Simulation summary

formula & space group & system & theory & remark & E_f [eV] \\
\hline
Ca2FeLaO6 & R-3 & neutral H interstitial, 40-atom cell, from the pure elements & r²SCAN+rVV10 & not the ground state & -0.79 \\
Bi4O11V2 & P-1 & neutral vacant O site (site 4 of 6), 34-atom cell, from the pure elements & r2SCAN & - & 5.48 \\